formula  case  method  remark  result
amorphous Ga-Zn oxide (Ga:Zn = 1:5)  O atom (neighbours Ga at 1.79 Å (which has 4 O), Ga at 1.83 Å (4 O), Zn at 2.12 Å (5 O)), defect-free, quenched sample 5, 1 eV broadening, energy scale calibrated to ZnO's measured peak  LAK with a full core hole on r2SCAN geometries  not checked against measurements; a learned potential made the glass  σ_peak (O K-edge absorption, 1st of 3 peaks) 0.98 Mb; X-ray absorption cross-section σ at the 2nd of 3 O K-edge peaks 0.86 Mb; σ_abs at the 3rd of 3 O K-edge peaks 0.43 Mb
the gas-phase dissociative electron attachment e⁻ + Cr(CO)5(CNMe) → Cr(CO)4(CNMe)⁻ + CO  CNMe: methyl isocyanide  B2GP-PLYP-D3(BJ)//ωB97X-D3(BJ)  not checked against measurements; the double hybrid and the other functionals disagree; spin-contaminated  thermochemical threshold at 0 K 1.02 eV